Computed values

formula & space group & system & method & mean IS (rel. to Ir-189 source) [mm/s] \\
\hline
B$_{4}$Os$_{3}$Sc & Cmcm, No. 63 & 189Os Mössbauer spectrum & r²SCAN & 0.05 \\
B$_{4}$MgOs$_{3}$ & Cmcm, No. 63 & 189Os Mössbauer spectrum & r²SCAN & 0.09 \\